Simulation summary

Task: estimate the HSE result for the (10-10) facet of AsRhZr (space group P-62m) (5.7-Å-thick slab) (remark: doubtful: the cells may differ in a second way, such as a distortion that only some of them made, so their differences needn't come from the stated change).
Answer: work function Φ 3.57 eV

Q: What does HSE give for Rh substituting for Si in Ba3SiO5 (space group I4/mcm) (1 in 4) (remark: doubtful: it includes the strain energy of another functional's geometry)?
A: The ΔE_sub is 9.18 eV.

Q: What does PET-OMat-S (machine-learned potential) give for magnesium-site gallium (site 2 of 2) in HgMg3S4 (space group Pmn2_1) (1 in every 12 substituted)?
A: The ΔE_sub is 1.87 eV.

Task: estimate the r²SCAN result for a neutral iridium vacancy defect (next to 3 Ca and 6 Sn) in CaIrSn (space group P31m) (cell size N_atoms = 27).
Answer: average nearest-neighbor outward relaxation at the defect site 0.026 Å and largest displacement of a host atom 0.177 Å

Q: What does r2SCAN+D4 give for Al2SiO5 (space group Pnnm)?
A: The calculated largest spacing between adjacent energy levels near the Fermi level is 5.701 eV and the calculated energy gap between occupied and unoccupied states is 5.701 eV.
As measured, it has a band gap of 9.2 eV (andalusite, 300 K, normal-incidence specular reflectance).

Q: What does HSE give for the neutral hydrogen interstitial in Ga2La5Sn (space group I4/mcm) (cell size N_atoms = 32)?
A: The mean density of states in a window of roughly ±0.4 eV centred on E_F is 0.726 states/eV per atom.

Q: What does r²SCAN give for the (1 0 0) facet of Br2GeI2Rb2 (space group I4/mmm) (13.6-Å-thick slab)?
A: The ionization potential (IP) is 5.17 eV.

Task: estimate the AM05 result for the neutral lithium interstitial in double perovskite Cl6Cs2NaSb (cell size N_atoms = 30).
Answer: total magnetization of the cell 1 μ_B and largest local spin magnetic moment μ_spin 0.707 μ_B

Q: What does TM give for a neutral silicon antisite on the barium site in trigonal BaSi2 (space group P-3m1) (cell size N_atoms = 27)?
A: The mean density of states in a window of roughly ±0.4 eV centred on E_F is 0.336 states/eV per atom.

Q: What does DFT-LDA give for the (10-11) surface of Co3Ni2 (space group R-3m) (8.5 Å film)?
A: The magnetic moment per atom is 1.26 Bohr magnetons per atom.

Q: What does GAM give for Na substituting for Ta in TaS2 (space group R-3m) (1 in 8)?
A: The mean density of states in a window of roughly ±0.4 eV centred on E_F is 0.387 states/eV per atom.

Task: estimate the DFT-LDA result for an atomically thin sheet of MoSeTe (space group Pnnm) (2-layer slab).
Answer: electron affinity (EA) 4.12 eV

Task: estimate the HSE result for the (11-20) surface of CsScCdCl6 (space group P312) (13.3 Å film).
Answer: mean distance to the closest neighbouring atom 2.572 Å, distance between the top and bottom atomic planes of the slab 13.36 Å and shortest interatomic contact 2.306 Å

Task: estimate the HISS result for the (0 1 0) facet of Cu2GeHgS3Se (space group Cm) (11.7-Å-thick slab) (remark: doubtful: it includes the strain energy of another functional's geometry).
Answer: E_surf 0.46 J m⁻²

Task: estimate the rev-vdW-DF2 result for F2NpO2 (space group R-3m).
Answer: magnetic moment per atom 0.20 Bohr magnetons per atom

Q: What does HSE give for Rb4AuICl2 (space group P2/m)?
A: The calculated largest spacing between adjacent energy levels near the Fermi level is 3.799 eV and the calculated energy gap between occupied and unoccupied states is 3.799 eV.

Q: What does SCAN+rVV10 give for a neutral W vacancy in WCr4Al (space group F-43m) (24-atom cell, from the pure elements) (remark: doubtful: it includes the strain energy of another functional's geometry)?
A: The E_form is 5.14 eV.

Task: estimate the GGA-PBEsol result for the (0 1 0) facet of AgCl6CrTl2 (space group C2/m) (6.9-Å-thick slab).
Answer: largest local spin magnetic moment μ_spin 2.696 μ_B

Task: estimate the GGA-PBEsol result for a neutral palladium vacancy defect (site 2 of 3) in O3Pd2 (space group Cmmm) (cell size N_atoms = 30).
Answer: mean density of states in a window of roughly ±0.4 eV centred on E_F 0.473 states/eV per atom

Task: estimate the HSE result for a neutral Si vacancy in TiIrSi (space group Pnma) (24-atom cell) (remark: doubtful: the average over energy may be far from the value at the Fermi level itself, and can even change the other way).
Answer: mean density of states in a window of roughly ±0.4 eV centred on E_F 0.372 states/eV per atom

Task: estimate the SevenNet-0 (machine-learned potential) result for a neutral Ni-on-Fe antisite (next to 4 Fe and 8 Ni) in CrFe5Ni6 (space group C2/m) (24-atom cell, from the pure elements).
Answer: E_form 0.04 eV

Q: What does HSE give for magnesium-site manganese in MgO3V (space group Cmcm) (1 in every 6 substituted)?
A: The calculated largest spacing between adjacent energy levels near the Fermi level is 3.985 eV, the calculated energy gap between occupied and unoccupied states is 3.985 eV, the total magnetization of the cell is 11 μ_B and the largest local spin magnetic moment μ_spin is 4.213 μ_B.

Task: estimate the r²SCAN result for a neutral B vacancy in CaRuB (space group P4/nmm) (24-atom cell).
Answer: average nearest-neighbor outward relaxation at the defect site 0.034 Å and largest displacement of a host atom 0.063 Å

Q: What does PBEsol+DMFT give for cobalt-site iridium in CoMn3Si4 (space group R3) (1 in every 4 substituted)?
A: The largest persistent d-electron local moment in the paramagnet is 0.900 μ_B and the highest instantaneous on-site magnetic moment of the d electrons is 2.066 μ_B.

Task: estimate the r²SCAN result for the (1 0 0) facet of BaPd2Sr2 (space group Cmc2_1) (8.9-Å-thick slab).
Answer: mean distance to the closest neighbouring atom 2.944 Å, distance between the top and bottom atomic planes of the slab 7.171 Å and shortest interatomic contact 2.728 Å

Q: What does DFT-LDA give for the (0 1 0) facet of AgBaLaS3 (space group P2_1/m) (8.5-Å-thick slab) (remark: doubtful: it includes the strain energy of another functional's geometry)?
A: The E_surf is 0.88 J m⁻².

Q: What does AM05 give for a neutral silicon vacancy defect (10-fold site) in CoGe2Ni3Si2 (space group Amm2) (32-atom supercell, referenced to the pure elements) (remark: doubtful: it includes the strain energy of another functional's geometry)?
A: The E_form is 2.58 eV.

Q: What does vdW-DF2 give for ruthenium-site iridium in Pd3RuSc4 (space group P4/mmm) (1 in every 4 substituted) (remark: doubtful: it includes the strain energy of another functional's geometry)?
A: The ΔE_sub is -0.82 eV.

Q: What does r²SCAN give for the (0 1 0) facet of GeS3Sc6Se2 (space group C2/m) (16.8-Å-thick slab)?
A: The E_surf is 0.95 J m⁻².

Q: What does MS2 give for Ge4La3PdPt (space group Cm) (remark: doubtful: it includes the strain energy of another functional's geometry)?
A: The La3Pt2Ge4–La3Pd2Ge4 mixing energy (C2/m endmembers as reference) is 0.338 meV atom⁻¹.

Q: What does SOGGA give for HfTi2C2 (space group R-3m) (remark: doubtful: it includes the strain energy of another functional's geometry)?
A: The ΔH_f is -0.78 eV atom⁻¹.

Task: estimate the MS-PBEl result for the (1 0 1) facet of Si3VW4 (space group I4/mcm) (10.7-Å-thick slab).
Answer: mean density of states in a window of roughly ±0.2 eV centred on E_F 0.702 states/eV per atom